Computed values

compound, space group, case, theory, remark, result
Cl/Si0.5Ge0.5(100)-(2×1) at a coverage of one Cl on each dimer atom, -, "etch step (*Ge)GeCl3 + *Si-Cl → *Ge-*Si + GeCl4(g), where the two that stay were already bonded before the step (GeCl4 leaving, with a neighbour's Cl; once the site has reacted with 2 HCl), at the Ge that starts bonded to Cl at 2.15, Cl at 2.15, Cl at 2.16 and Ge at 2.49 Å, whose 2.49 Å bond breaks, 1.22 nm² cell", r2SCAN+rVV10, "includes the strain of a crowded layer; its k-points omit Γ, so the gap may be too wide; one random arrangement of the alloy", vacuum-aligned HOMO level of the starting slab -6.39 eV; LUMO level of the slab before the etch step (E_vac = 0) -4.73 eV
OH-terminated amorphous SiO2 (4.1 OH nm⁻²), -, "etch step (*O)2SiF2 + HCl(g) + NH3(g) → (*O)SiClF2 + *OH + NH3(g) (HCl breaking the Si-O back bond, with NH3 as the proton's relay; once the site has reacted with 1 HF), at the Si that starts bonded to F at 1.57, F at 1.58, O at 1.60 and O at 1.61 Å, whose 1.61 Å bond breaks, 1.45 nm² cell", HSE06-D3(BJ)//r2SCAN+rVV10 with a ωB97M-V cluster correction, "r2SCAN+rVV10 missed its lab check on barriers; a higher saddle may lie on the way; one patch of a glass that a learned potential made; one site of one small amorphous model; the saddle covers only a later part of the step; the surface is metastable, as it has a lower form", E(TS) − E(separated reactants) -0.57 eV
Si vacancy close to the interface of a Si0.5Ge0.5 epilayer pseudomorphically strained to Si(001), -, "2.0 Å into the Si from interface 1, at a site bonded to 4 Si", HSE06, one site in one model; one charge is only metastable; a nearby site is lower; a lower state of another sort isn't counted; this method missed its lab check, "E(+2/0) − E_V, with E_V of Si 0.09 eV; CTL (+2/0) depth below the Si CBM 1.03 eV; E(+1/0) − E_V, with E_V of Si0.5Ge0.5 -0.43 eV; trap depth below the Si0.5Ge0.5 conduction band edge, +1/0 transition 1.16 eV; E(+1/0) − E_V, with E_V of Si 0.08 eV; CTL (+1/0) depth below the Si CBM 1.04 eV"
WC, P-6m2, "WC-type structure, in shear on (11-22) along [-1-123], other stresses relaxed", r²SCAN, not checked against measurements, engineering shear strain γ at the ideal shear strength 28 %
bare InP(110) surface, -, "W atom (in F5W; bonded to 5 F, and to P of the surface) of the adsorbed product of the step WF6 → WF5* + F*, coverage 0.68 per nm²", HSE06 ΔSCF on r2SCAN+rVV10 geometries, "its lab check passed, but had no case like this; its calibration, in a metal, may not carry over; the product may have lower forms; less sure, as electrons probably drifted into a level that the hole pulls down; less sure for a transition metal in a compound", "W 4f7/2 BE (vs. E_vac of the adsorbate-free surface, one-point calibration to experiment) 40.79 eV"
HfZrO4, Pc, "Y on Hf's site, polar orthorhombic phase, Hf and Zr in alternate (001) planes, charge 0, spin 1/2, about C1 symmetry, nucleus: Hf with 7 O at 2.09 to 2.21 Å, 2.13 Å from the atom with the most spin", HSE06, "a lower, rearranged state exists; the defect's images may have set the spin's place", N↑ − N↓ in the atom's Voronoi cell -0.009 electrons; spin-up minus spin-down p occupation in the atom's PAW sphere -0.001 electrons; d-orbital spin population in the atom's PAW sphere -0.009 electrons
PSG with a 1:8 P:Si atomic ratio (modeled as Si32P4O74), -, "reaction Si-O + H2S → Si-SH + H-O of one molecule with one Si-O bond, at one 1.63 Å bond picked for a low product, with the attacked Si bonded to 4 O, and the leaving O to 2 Si at an angle of 137° to the bond, with the molecule beside it, before it reacts", r2SCAN+rVV10, the glass is a bond-switching model, net Bader charge of the silicon atom under attack 3.26 e; partial charge (Bader) on the leaving O -1.63 e; Bader charge q of the S from the incoming molecule 0.08 e; Bader charge on the transferred H atom -0.03 e
reaction ZrCp2Cl2* + AlH2* → ZrCp2Cl* + AlH2Cl* on Al-terminated D023-ZrAl3(110), -, -, harmonic transition-state theory on RPBE//rev-vdW-DF2, "the path may rise further; only an estimate, as no saddle converged", "common logarithm of the rate constant of the forward reaction in s⁻¹ per site, at 200 °C and unit coverages 9.4; common logarithm of the rate constant of the forward reaction in s⁻¹ per site, at 300 °C and unit coverages 9.9; common logarithm of the rate constant of the forward reaction in s⁻¹ per site, at 400 °C and unit coverages 10.3; log10 of the reverse reaction rate per site in s⁻¹ at unit coverages and 300 °C 6.1"
the reaction CH3CH2C(O)CHCCCH* + O* → CH2CH2C(O)CHCCCH* + OH* on Ir(100), -, -, rev-vdW-DF2, "this method missed its lab check; a lower path, on which other bonds change too, may exist", activation energy relative to the separately adsorbed reactants 1.32 eV
zircon (ZrSiO4), -, "Y_Zr-F_O complex, charge +1, spin 1/2, about C1 symmetry, nucleus: Si with 4 O at 1.62 to 1.66 Å, 3.03 Å from the atom with the most spin", HSE06, the isotropic part lacks core polarization, isotropic ²⁹Si hyperfine parameter A_iso 12.4 MHz; ²⁹Si dipolar hyperfine coupling T (A∥ = a_iso + 2T) -0.54 MHz
bimolecular gas-phase exchange SiF4 + GeH4 → SiHF3 + GeH3F, -, -, r2SCAN-D4//ωB97X-D3(BJ), not checked against measurements, reaction enthalpy ΔH_r (298 K) 93.8 kJ mol⁻¹
MnCl2(10-14), -, "reaction Mn* + 2 Cl* + THF(g) → Mn vacancy + MnCl2(THF)(g) at a top Mn atom (originally bonded to 5 Cl), 1.58 nm² cell", rev-vdW-DF2//r2SCAN+rVV10, not checked against measurements, energy change of the overall reaction per etched atom 1.39 eV
Ru30Ta45C25 in the amorphous state, -, melt-quenched, LDA on PBEsol geometries, a learned potential made the glass, electronic density of states at the Fermi energy 0.56 states/(eV atom)
Al (aluminum), "Fm-3m, #225", "atomic F_ads on the (111) face, unreconstructed, with the B step (close-packed, with a triangular microfacet), on the vicinal (332) surface with terraces 13.1 Å wide, one F per 8.5 Å of step, with F at the step, bonded to 1 Al of the step's edge", RPBE on rescaled PBEsol geometries, not checked against measurements, energy relative to the most stable terrace site -0.37 eV
TaN, P-6m2, "Fe migration by the vacancy mechanism, on Ta's site, paired with a vacancy of Ta", optB86b-vdW on r2SCAN geometries, not checked against measurements; activation energies built on it missed their lab check, "migration energy in the (001) plane 3.08 eV; upper bound on the migration barrier for three-dimensional diffusion 4.21 eV; highest saddle-point energy for solute jumps, relative to the most stable solute–vacancy pair 1.86 eV"
gaseous SbHF2, -, name: difluorohydridoantimony, binary-encounter-Bethe (BEB) theory on G0W0 levels//ωB97X-D3(BJ), this method missed its lab check, peak electron-impact total ionization cross section (TICS) 6.54 Å²
β-Si3N4(0001) slab terminated by 6.0 NH2 and 6.0 NH per square nanometer of surface, -, "C atom (in a molecule with no bond to the surface; bonded to H and 2 C; one of 5 alike) of intact adsorbed SiPh(OMe)3, coverage 0.67 per nm²", r2SCAN on r2SCAN+rVV10 geometries, -, Bader charge on C in the ground state -0.04 e; peak-to-peak variation of the initial-state carbon 1s shift among like atoms 0.29 eV
COH* → CO* + H* on Rh(100), -, -, optB88-vdW//rev-vdW-DF2, the same calculation in rev-vdW-DF2 missed its lab check, reaction barrier measured from the adsorbed reactant 0.97 eV
4H-SiC, P63mc, "vanadium (V, which isn't a vacancy) on Si's site next to interstitial F, 4H polytype, charge +1, spin 1/2, on the quasi-cubic site of Si, about C1 symmetry, nucleus: C with 3 Si at 1.82 to 1.87 Å and 1 V at 1.99 Å, 1.99 Å from the atom with the most spin", PBEsol on HSE06 geometries, -, isotropic HFCC for ¹³C -6.04 MHz; anisotropic ¹³C HFC A_aniso (A∥ = A_iso + 2A_aniso) 3.19 MHz; N↑ − N↓ in the atom's Voronoi cell 0.020 electrons
"a-SiOₓ (x = 1.5, Si44O66 model)", -, "one He atom, at one cell's bottleneck, in a ring of 7 Si and 7 O atoms, centred 2.3 Å from the nearest atom of the undisturbed glass, closest contact He to O 2.42 Å", PBE0-D3(BJ) on r2SCAN+rVV10 geometries, not checked against measurements; the glass is a bond-switching model, "activation energy for permeation, from the gas phase to the top of the easiest path through the glass 0.16 eV; bottleneck energy of the easiest diffusion path through the glass, relative to the most stable site 0.22 eV"
anatase titanium dioxide, -, "Ar_i diffusion, path: the lowest for long-range travel, charge 0", PBEsol, not checked against measurements, diffusion barrier 0.57 eV
zinc-blende gallium arsenide, "F-43m, #216", "V_As-B_Ga complex, charge 0, spin 1/2, about Cs symmetry, nucleus: As with 4 Ga at 2.44 to 2.50 Å, 6.59 Å from the atom with the most spin, mean of 2 alike", r2SCAN on HSE06 geometries, this charge is never the stable one; the isotropic part lacks core polarization; in a test radical the isotropic part was over 25% off the all-electron value, ⁷⁵As isotropic hyperfine coupling constant a_iso 48.4 MHz; ⁷⁵As dipolar hyperfine coupling A_dip (A∥ = A_iso + 2A_dip) 1.80 MHz
"diamond(111) fully terminated by H, one H per top-layer C atom", -, "ordered monolayer of the alkyne C20H38 (C-H* + R-C≡CH → C-CH=CHR*, R = octadecyl)", BEEF-vdW on rev-vdW-DF2 geometries, "not checked against measurements; a small difference, which magnifies errors", "ΔE per added molecule (3.65 → 4.56 molecules/nm², ΔE < 0 favorable) -1.6 eV; ΔE per added molecule (4.56 → 5.21 molecules/nm², ΔE < 0 favorable) -2.5 eV"
amorphous In-Zn-O with In:Zn = 2:1, -, nearest metal to an H on metal at an O vacancy holding one H (charge +1), r2SCAN ΔSCF, not checked against measurements; a learned potential made the glass; some sites aren't minima in HSE06; some sites include a lasting rearrangement of the glass, 1-standard-deviation spread of the In 3d XPS chemical shift over the 17 sites at which that atom is indium 0.25 eV